Simulation summary

* Lu2RuIr (space group Fm-3m, no. 225), on the lattice of Sc2RuIr: HSE06 hybrid DFT bulk elastic modulus 244 GPa
* TiTaNiAl5 (space group P4/mmm): GGA-PBEsol bulk elastic modulus 132 GPa
* Ti3MoRu3Co (space group P4mm, no. 99): r2SCAN meta-GGA bulk elastic modulus 228 GPa
* FeRhPd (space group P4/nmm): MACE-MPA-0 (machine-learned potential) bulk elastic modulus 179 GPa
* Cu3SbS4 (space group P-43m, no. 215): PET-MAD-S 1.6 (machine-learned potential) bulk elastic modulus 17 GPa
* RuSb4 (space group C2221): GGA-PBEsol bulk elastic modulus 91 GPa
* NbRuCu (space group I4mm): GGA-PBEsol bulk elastic modulus 220 GPa
* In4PAsSb2 (space group Amm2, no. 38), at 1 GPa: GGA-PBEsol bulk elastic modulus 55 GPa
* ScGaGe (space group Cmcm, no. 63), on the lattice of ScSiGe: r2SCAN meta-GGA bulk elastic modulus 100 GPa
* La3In3ZrTe8 (space group R-3m, no. 166): GGA-PBEsol bulk elastic modulus 26 GPa
* CdB2C8N8 (space group P-3m1, no. 164): PET-MAD-S 1.6+D3(BJ) (machine-learned potential) bulk elastic modulus 16 GPa
* TaNbInC (space group P-3m1, no. 164): r2SCAN meta-GGA bulk elastic modulus 176 GPa
* Sr2SnSb2 (space group Cmc2_1, no. 36): r2SCAN meta-GGA bulk elastic modulus 34 GPa
* Cr2TaHfC4 (space group P2/m, no. 10): MACE-MPA-0 (machine-learned potential) (remark: not the ground state) bulk elastic modulus 279 GPa
* hcp Al (space group P63/mmc): DFT-LDA bulk elastic modulus 85 GPa; vs measured: Al (Fm-3m): bulk modulus = 70 GPa (typical value)
* RbPH (space group P1, no. 1): SevenNet-0 (machine-learned potential) (remark: doubtful: it relaxed to a cell whose proportions differ from the given one's by over 8%) bulk elastic modulus 7 GPa